First-principles data

We ran HSEsol+SOC on SnGeO3 (space group P21/c) and found that its calculated band gap is 2.79 eV.

We ran HISS on a (100)-oriented surface of sodium silver chloride (NaAg2Cl3) (space group #139) (thickness t = 7.8 Å) and found that its calculated band gap is 3.86 eV.

We ran HSEsol on a (010)-oriented surface of GaAl4P4As (space group #8) (thickness t = 3.9 Å) and found that its calculated band gap is 2.82 eV.

We ran HSE06 on a (11-20)-oriented surface of In3Al2PSb4 (space group #160) (thickness t = 4.4 Å) and found that its calculated band gap is 2.01 eV.

When the Fe-Ni-Cu compound Fe3Ni2Cu (space group #5) is calculated with rVV10, the calculated band gap is 0.00 eV.

We ran PBE0 on CsLi3Ta2Nb2S12 (space group #12) and found that its calculated band gap is 0.90 eV.

We ran WC on the (100) surface of BaAu2Ga2 (space group I4/mmm) (4.5 Å film) and found that its calculated band gap is 0.00 eV.

We ran HISS+SOC on a (100)-oriented surface of Nb-Au compound Nb2Au (space group #129) (thickness t = 5.0 Å) and found that its calculated band gap is 0.00 eV.

When YAlCO (space group #166) is calculated with HSEsol, the calculated band gap is 1.23 eV.

When La2SeS (space group P4/mmm) is calculated with LDA, the calculated band gap is 0.00 eV.

We ran HSE06 on a (001) surface slab of cesium gold telluride (CsAuTe) (thickness ≈ 14 Å) and found that its calculated band gap is 1.88 eV.

When a (001)-oriented surface of barium cadmium oxide (BaCdO2) (space group #62) (thickness t = 11.9 Å) is calculated with HSE03, the calculated band gap is 2.43 eV.

We ran HSE06 on a (10-10)-oriented surface of Y-Pd-Ag-Ga compound Y4PdAg2Ga (space group #166) (thickness t = 7.2 Å) and found that its calculated band gap is 0.00 eV.

When the (110) surface of Ga7Al3 (space group C2/m) (7.7 Å film) is calculated with r²SCAN, the calculated band gap is 0.00 eV.

Experiment gives bulk VO2 (phase not stated) a band gap of 0.67 eV (semiconducting state, below transition). When a (100)-oriented surface of vanadium dioxide (space group #87) (thickness t = 15.0 Å) is calculated with HSE03 (remark: doubtful), the calculated band gap is 0.28 eV.

We ran HSE06 on a (101)-oriented surface of Nb-Sn compound Nb4Sn3 (space group #139) (thickness t = 3.5 Å) and found that its calculated band gap is 0.00 eV.